When Os3IrGaSi3 (space group R3) is calculated with r²SCAN+rVV10, the E_f is -0.35 eV per atom.
We ran r2SCAN meta-GGA on BiTa2Ti (space group P4/nmm) and found that its magnetization M is 0.00 Bohr magnetons per atom.
When Nb2Hf7RbN10 (space group R-3m) is calculated with r2SCAN meta-GGA, the cell volume per atom is 12.2 Å³ per atom.
We ran r2SCAN meta-GGA on RhZrGe2 (space group Pbam) and found that its modulus of rigidity is 75 GPa and its modulus of elasticity is 195 GPa.
When Er2SrTe4 (space group R-3m) is calculated with HSE06 hybrid DFT (remark: 4f levels left out), the theoretical direct band gap is 2.44 eV and the theoretical band gap with SOC is 1.47 eV.
In the lab, RbBr (Fm-3m) shows a bulk modulus of 13 GPa (polycrystal, 298 K). We ran r²SCAN+rVV10 on RbBr (space group Cmcm) and found that its bulk modulus B is 17 GPa.
When the (0001) face of Bi2Tl (space group P6/mmm) is calculated with r²SCAN+rVV10, the work function is 3.60 eV.
When CrZn26O27 (space group Fm-3m) is calculated with r²SCANh (remark: the magnetic order is undecided), the magnetization M is 0.06 Bohr magnetons per atom.